{"formula": "tetragonal ZrO2", "case": "at 5 GPa", "xc": "PBE+SOC", "remark": "doubtful", "harmonic mean of the directional hole effective masses [m0]": 1.161}
{"formula": "B2NP", "sg": "Cm", "case": "+2.4% uniaxial strain along [001]", "xc": "r²SCAN+rVV10", "strain energy per atom [meV/atom]": 7.472, "uniaxial stress (tension positive) [GPa]": 10.53}
{"formula": "orthorhombic Ba5MoMn4O15", "sg": "Cmmm", "xc": "PBE+U", "magnetic moment [μ_B/atom]": 0.56}
{"formula": "hexagonal Hf3Si3N8", "sg": "P-6", "xc": "DFT-PBE", "average electron effective mass [m0]": 0.42}
{"formula": "4H-SiC", "sg": "P63mc", "case": "-1% biaxial strain in the (10-10) plane", "xc": "Vashishta (force field)", "strain energy per atom [meV/atom]": 2.790, "avg. in-plane stress (+ = tension) [GPa]": -4.347}
{"formula": "rhombohedral BePdF6", "sg": "R-3", "xc": "DFT-PBE", "unit cell dimension a [Å]": 4.814, "unit cell dimension c [Å]": 12.73, "theoretical density [g/cc]": 4.474, "⟨dNN⟩ [Å]": 1.791, "shortest center-to-vertex distance in the Be coordination polyhedron [Å]": 1.769, "longest Be–X distance (X = first-shell neighbor) [Å]": 1.769}
{"formula": "tetragonal ZnSc2SiO6", "sg": "I4/m", "xc": "PET-MAD-S 1.6 (machine-learned potential)", "average volume per atom [Å³/atom]": 9.7}
{"formula": "monoclinic AuFeV2O7", "sg": "C2", "case": "+1% biaxial strain in the (001) plane", "xc": "DFT-PBE", "magnetic moment [μ_B/atom]": 0.45}